Within r²SCAN+U, CuMg14VO16 [Pmmm] is found to have a minimum magnesium–oxygen bond distance d_min of 2.03 angstrom, a minimum copper–oxygen bond distance d_min of 2.09 angstrom and a minimum vanadium–oxygen bond distance d_min of 2.09 angstrom.

Within DFT (r2SCAN), MgPdSn3 [C2/m] is found to have a C44 of 28.7 GPa, a C55 of 26.3 GPa, a C66 of 10.4 GPa, a C15 of 4.0 GPa, a C25 of -4.8 GPa and a C35 of 1.2 GPa.

FeGa2Se2S2 [C2] was studied in r²SCAN shifted to the HSE06 gap, where its real part of the refractive index at 589 nm with the electric field 12° off the b axis equals 2.39, its refractive index at 589 nm for light polarized at 64° to a equals 2.42 and its refractive index at 589 nm at 20° to the c axis equals 2.43.

Within DFT (r2SCAN), CaNi2Sn2 [C2/m] is found to have a G-modulus of 19.9 GPa, a Young's modulus E of 54.9 GPa, a ν of 0.38, a density ρ of 6.49 g/cc, a bulk modulus (K) of 75.4 GPa and a universal elastic anisotropy index of 3.5.

PtCu5Au6 [Immm] was studied in DFT (r2SCAN), where its optical dielectric constant (real part, 633 nm) equals -9.9 and its imaginary part of the dielectric constant at a wavelength of 633 nm equals 12.

Lu2HfIr3 [P4/mmm] was studied in DFT (r2SCAN), where its number of 5d electrons per lutetium atom in filled states equals 2.2, its centroid of the occupied Lu 5d PDOS (EF = 0) equals -3.24 eV, its number of 4f electrons per lutetium atom in filled states equals 14, its centroid of the occupied Lu 4f PDOS (EF = 0) equals -4.61 eV, its number of 5d electrons per hafnium atom in filled states equals 2.9 and its centroid of the occupied Hf 5d PDOS (EF = 0) equals -3.89 eV.

Sc2FeC2 [C2/m] was studied in DFT (r2SCAN) (remark: metallic, and in good metals electrons carry most of the heat), where its bulk-to-shear modulus ratio equals 1.68, its longitudinal elastic wave velocity (vl) equals 7.21 km/s, its shear wave velocity equals 4.16 km/s, its Debye velocity equals 4.62 km/s, its θD equals 579 K and its lower limit of lattice thermal conductivity equals 1.5 W m-1 K-1.

Within DFT (r2SCAN), Y4GeAs2 [I-42d] is found to have a magnetic moment at the Y site of 0.20 Bohr magnetons and a magnetic moment at the Ge site of -0.05 Bohr magnetons.

Within DFT (r2SCAN), Nb2B [I4/mcm] is found to have a Fermi-level DOS projected onto Nb 4d orbitals (per eV per Nb atom) of 0.71 and a Fermi-level DOS projected onto B 2p orbitals (per eV per B atom) of 0.092.

Er2Au2Sn [P4_2/mnm] was studied in DFT (r2SCAN), where its reflectivity (450 nm) equals 58 %, its reflectivity (550 nm) equals 62 %, its reflectivity (633 nm) equals 59 % and its reflectivity (650 nm) equals 59 %.

Y4ZrIn5 [P4/mmm] was studied in DFT (r2SCAN), where its magnetization M equals 0.0 μB/atom.

HfNiGa2 [I4mm] was studied in DFT (r2SCAN), where its calculated Eg^SOC equals 0.00 eV.